DFT results

With PBEsol, we obtain for In2O3: In2O3 with 2 Sn added and 3 In removed, in charge state −1, structure 5093fa an energy relative to the initial configuration of -0.38 eV.